Simulation summary

| Formula | Theory | Remark | Hopping diffusion barrier in the easiest direction [eV] | Barrier for exchange with a surface atom [eV] |
|---|---|---|---|---|
| a single Ti adatom on Au(111) | DFT-PBEsol | the same calculation in r2SCAN+rVV10 missed its lab check on barriers; the adatom is metastable, as it's lower once it enters or rearranges the surface | 0.064 | 0.451 |